DFT results

Cu2 Pu1 Si2 (I4/mmm, #139) by WC (remark: not the ground state) -> magnetic moment 1.02 μB/atom
Bi2 Br2 Mg1 Mn1 S4 (C2/m, #12) by r2SCAN+rVV10 (remark: not the ground state) -> magnetic moment 0.50 μB/atom